Simulation summary

* zinc-blende AsGa(110) surface [F-43m], 4.0 Å thick: PBE+D3(BJ) specific surface energy 0.67 J m⁻²; vs experimental value: surface energy = 0.86 J/m² (zinc-blende, (110) face)
* TiSi [Cmmm], (010) surface, 8.2 Å film: MACE-MPA-0 (machine-learned potential) specific surface energy 1.23 J m⁻²
* orthorhombic MgSiN2 [Pna21], (010) surface, 9.7 Å film: GGA-PBE specific surface energy 1.91 J m⁻²
* CuGaS2(11-20) surface [P3m1], 7.5 Å thick: PET-OMat-S (machine-learned potential) specific surface energy 0.23 J m⁻²
* C3Ta2V(001) surface [Immm], 4.7 Å thick: GGA-PBE specific surface energy 3.56 J m⁻²
* W3GeSi5 [Fmm2], (010) surface, 20.5 Å film: GGA-PBEsol specific surface energy 2.59 J m⁻²
* Nb2AsP [Imm2], (010) surface, 3.4 Å film: GGA-PBE (remark: doubtful: it includes the strain energy of another functional's geometry) specific surface energy 1.84 J m⁻²
* Fe2Ni(110) surface [Cmme], 5.8 Å thick: r²SCAN (remark: doubtful: it includes the strain energy of another functional's geometry) specific surface energy 2.49 J m⁻²